First-principles data

RhNi$_3$Cu$_4$ (space group I4/mmm, no. 139), at 20 GPa
functional: MACE-MPA-0 (machine-learned potential)
volume per atom: 10.9 Å³ per atom

Cd5MgSe4Te2 (space group P3m1), -0.8% uniaxial strain along [11-20]
functional: PET-OMAD-S (machine-learned potential)
volume per atom: 29.7 Å³ per atom

TiCuAgF$_8$ (space group P3m1, no. 156)
functional: r²SCAN
DOS near E$_F$ (about ±0.4 eV): 0.149 states/eV per atom
spin polarization near the Fermi level: -60.54 %
highest spin magnetic moment among all atomic sites: 0.826 μB

CdPd$_2$Ag (space group Fm$\bar{3}$m, no. 225)
functional: PET-OMat-S (machine-learned potential)
volume per atom: 17.0 Å³ per atom